ZrWN2 [P-6m2], Bi substituting for Zr, 1-in-8 replacement by r2SCAN meta-GGA => a-axis lattice constant 3.688 Å, unit cell dimension c 4.458 Å, mean dopant-site bond length (CN = 5) 2.255 Å, relative variation of the volume per atom 2.526 %
CdAs2 (cadmium diarsenide) [I4122], Li substituting for As, 1-in-16 replacement by DFT (PBEsol) => ΔE_sub 0.86 eV
Y5AsSb4 (110) surface [I4/mmm], 12.1 Å thick by r2SCAN meta-GGA => vacuum work function 4.03 eV
BiGa2AlN4 [Ama2] by r2SCAN meta-GGA => photon energy at which the absorption coefficient reaches 10 μm⁻¹ 1.901 eV, R at 589 nm 34.88 %, refractive index at 589 nm 3.496, Im(ñ) at 589 nm 1.123, refractive index at 193 nm 2.174, Im(ñ) at 193 nm 1.835